* GaP (space group F-43m) doped with 7.7×10²⁰ cm⁻³ S occupying 3.12% of the P sublattice, periodic array of neutral dopants, at the undoped r2SCAN lattice, no spin-orbit coupling: HSE06 on r²SCAN geometries (remark: not checked against measurements) Ec(L) − E_CBM in the undoped host 0.240 eV, shift of the L-point conduction band valley relative to EC after doping 0.047 eV, energy separation of the Γ valley from the lowest conduction band minimum in the undoped crystal 0.508 eV, doping-induced shift of the Γ valley relative to the conduction band edge 0.000 eV
* S-doped SiGe (F-43m, 6.25% of Si sites substituted, 1.5×10²¹ cm⁻³), ordered alloy, periodic array of neutral dopants, at the undoped r2SCAN lattice, site symmetry -43m, no spin-orbit coupling: HSE06 on r²SCAN geometries (remark: not checked against measurements; another form is close in energy, and other methods may prefer it; its carriers are neither clearly free nor bound) Ec(L) − E_CBM in the undoped host 0.426 eV
* N-doped ZnTe (F-43m, 6.25% of Te sites substituted, 1.1×10²¹ cm⁻³), periodic array of neutral dopants, at the undoped r2SCAN+rVV10 lattice, no spin-orbit coupling: DFT-r2SCAN (remark: not checked against measurements) Ec(L) − E_CBM in the undoped host 0.355 eV
* AlSb (space group F-43m) doped with 2.7×10²⁰ cm⁻³ O occupying 1.56% of the Sb sublattice, periodic array of neutral dopants, at the undoped r2SCAN+rVV10 lattice, site symmetry 3m, no spin-orbit coupling: TASK on r²SCAN geometries (remark: not checked against measurements) Ec(L) − E_CBM in the undoped host 0.373 eV, shift of the L-point conduction band valley relative to EC after doping 0.017 eV, energy separation of the Γ valley from the lowest conduction band minimum in the undoped crystal 0.956 eV, doping-induced shift of the Γ valley relative to the conduction band edge 0.012 eV